Calculated properties

We ran DFT-LDA on hafnium germanate [No. 14] and found that its hole mass (harmonic mean over directions) is 1.815 m_e.
When the GaAlAs2 (100) surface [No. 5] (film thickness 8.1 Å) is calculated with DFT (PBE), the surface energy is 0.63 J/m².
We ran DFT (PBEsol) on the fcc silver (111) surface (film thickness 12.0 Å) and found that its density of states within about 0.2 eV of the Fermi level is 0.291 states/eV per atom.
We ran PET-OMat-S (machine-learned potential) on CdZnS2 [No. 115] and found that its volume is 23.0 Å³ per atom.
When phosphorus replacing silicon (PSi) (site 1 of 3) in GeSi7 [No. 146] (biaxially strained by -1.5% in the (0001) plane ({111} in cubic notation), substituted fraction 1/28) is calculated with DFT (PBEsol), the density of states within about 0.4 eV of the Fermi level is 0.195 states/eV per atom.
When Mg2PtSi [No. 194] is calculated with DFT-LDA, the density of states within about 0.2 eV of the Fermi level is 0.231 states/eV per atom.
We ran HSE06@PBE on molybdenum replacing tellurium (MoTe) in CsLiTeO4 [No. 82] (substitution level 1/4) and found that its calculated widest gap near the Fermi level is 4.704 eV and its calculated gap between filled and empty levels is 4.704 eV.
We ran PET-OMat-S (machine-learned potential) on a neutral carbon interstitial (C_i) in cubic lutetium dihydride (Lu-rich limit, 24-atom supercell) and found that its formation energy is 1.47 eV.